| Formula | Symmetry | System | Method | Remark | Result |
|---|---|---|---|---|---|
| ZnIn2SnO6 | R3, no. 146 | - | r²SCAN+rVV10 | - | energy relative to the most stable decomposition products 34 meV/atom |
| MgSbO3 | R3, no. 146 | - | DFT-r2SCAN | - | net magnetization 0.00 μB/atom |
| UNiGa5 | P4/mmm | (001) surface | DFT-r2SCAN | - | work function φ 4.20 eV |
| Cs2HgBr4 | Pnma | - | DFT-HSE06 | - | calculated band gap E_g 3.58 eV |
| In2Ga4O9 | P-3c1, no. 165 | - | a fit to the RPA's screening (on r²SCAN's bands) | - | reciprocal screening length 1.45 Å⁻¹ |
| CaV4O6 | P21/m | (051) surface | r²SCAN+U | with the H2O and NH3 split | adsorption energy difference (H2O minus NH3) at a metal or metalloid cation site -0.96 eV |
| LaMg2Pd | Cmcm, no. 63 | - | DFT-r2SCAN | - | ρ_calc 5.15 g cm⁻³; energy relative to the most stable decomposition products -29 meV/atom; E_coh per atom 3.41 eV atom⁻¹; total density of states (TDOS) at E_F 0.52 per eV per atom |
| C5H7ON3S·3H2O | P-1, no. 2 | - | r²SCAN+rVV10 | - | formation energy -0.53 eV atom⁻¹ |